DFT results

orthorhombic cadmium zinc selenide (CdZnSe$_{2}$) [Pnma]
functional: r2SCAN+rVV10
nearest neighbours (Zn–Se): 2.42 Å
nearest neighbours (Cd–Se): 2.62 Å